DFT results

Compound & Case & Theory & Remark & Mixing enthalpy ΔH_mix with respect to Ge2S3Se and Ge2S3Te in the same 2D structure [meV atom⁻¹] \\
\hline
Ge4S6TeSe & two-dimensional (2D) nanosheet & r2SCAN+rVV10 & doubtful: it includes the strain energy of another functional's geometry & 1.770 \\